Computed values

GGA-PBEsol run on BiSb7O14 (P1) (remark: doubtful: the cell and its end members may not have kept one structure) finished: formation energy referenced to the P1̄ phases of Bi₄O₇ and Sb₄O₇ = -26.56 meV atom⁻¹